First-principles data

crystal, space group, case, theory, "near-Fermi-level density of states (DOS, window half-width ≈ 0.4 eV) [states/eV per atom]"
Ca4Ag3Ge, R-3m, "neutral B interstitial, 32-atom cell", DFT-r2SCAN, 0.439
TiVNi₂Si₃Ge, "C2/m, monoclinic", -, DFT-r2SCAN, 0.566